{"formula": "Zn diffusion along the Σ5(210)[001] STGB in fcc Al", "xc": "DFT (r2SCAN)", "remark": "this method missed its lab check", "migration energy of the Zn–vacancy pair on Al sites along [001] [eV]": 0.53, "migration energy of the Zn–vacancy pair on Al sites along [1-20] [eV]": 0.55, "E_m of the Zn interstitial/interstitialcy along [001] [eV]": 0.57, "E_m of the Zn interstitial/interstitialcy along [1-20] [eV]": 0.92}